Computed values

HSE06 hybrid DFT gives the (010) surface of Sc7Ge2Te2 [Imm2] (6.9 Å film) a calculated band gap of 0.0 eV.
r2SCAN meta-GGA predicts that Nb12AlSi5C6 [P-62m] has an energy of formation of -0.6 eV/atom.
DFT (PBEsol) predicts that Cr3Si-type AlNb₃ has a volume of 17 Å³/atom.
HSE06 hybrid DFT gives the (112̄0) surface of hexagonal AsNV₂ [P6₃/mmc] (4.6 Å film) a calculated band gap of 0.0 eV.
HISS predicts that the (100) surface of tetragonal CeIr₂Sn₂ [P4/nmm] (4.4 Å film) has a density of states within about 0.2 eV of the Fermi level of 0.461 states/eV per atom, a spin polarisation near the Fermi level of 5.69 % and a largest spin moment on one atom of 0.978 μB.
r2SCAN+rVV10 predicts that a nanosheet of trigonal GaInSTe [P3̄m1] (3 layers) (remark: doubtful) has an ionization energy of 5.2 eV.
optB88-vdW gives the (001) surface of tetragonal Ge₂NY₄ [I4/mmm] (15.1 Å film) a work function of 2.9 eV.
r2SCAN meta-GGA predicts that Nb on the Zr site in hexagonal OZr₃ [P6₃22] (1 in 18) has a density of states within about 0.4 eV of the Fermi level of 0.627 states/eV per atom.
PBEsol+D3(BJ) gives Sb on the As site (site 1 of 4) in anorpiment (As₂S₃) (1 in 16) (remark: doubtful: it includes the strain energy of another functional's geometry) a substitution energy of -0.2 eV.
HSE06 hybrid DFT gives Se on the S site in trigonal Cd₃STe₂ [P3m1] (1 in 4) a calculated widest gap near the Fermi level of 1.019 eV and a calculated gap between filled and empty levels of 1.019 eV.
PET-OMat-S (machine-learned potential) gives tetragonal C₂Cr₂MoNb [P4mm] a shear modulus (Hill average) of 148.9 GPa, a Young's modulus (Hill average) of 374.4 GPa, an elastic constant C11 of 440.1 GPa, an elastic constant C12 of 225.7 GPa, an elastic constant C13 of 123.0 GPa and an elastic constant C33 of 493.1 GPa.
DFT (PBEsol) predicts that trigonal MoP₂V [P3̄m1] (remark: without LO-TO splitting) has a top optical phonon of 448 cm-1.